Simulation summary

- MoPt$_2$ (space group Immm, #71): DFT-LDA (remark: doubtful: it includes the strain energy of another functional's geometry) ΔE$_f$ -0.40 eV/atom
- Sr$_3$RuO$_6$ (space group R$\bar{3}$, #148), neutral vacant strontium site, supercell of 40 atoms: AM05 average DOS within approximately ±0.4 eV of the Fermi level 0.479 states/eV per atom, spin polarization ratio near the Fermi energy 55.71 %, total magnetic moment per cell 5.999 μ_B, highest spin moment of any atom 1.005 μ_B
- Ta$_2$W$_3$MoN$_6$ (space group Cm, #8): r2SCAN meta-GGA lattice parameter along the a axis 12.54 angstrom, lattice parameter b 2.888 angstrom, lattice parameter c 7.607 angstrom
- CdI$_2$ (space group P$\bar{3}$m1, #164), selenium substitutional on iodine (site 2 of 5), 1/30 substitution: HISS calculated width of the largest electronic gap close to E$_F$ 1.835 eV, calculated E$_{gap}$ (HOMO-LUMO) 1.466 eV, total magnetic moment per cell 1 μ_B, highest spin moment of any atom 0.625 μ_B [lab value: undoped CdI2 (phase not stated): band gap 3.1 eV (bulk)]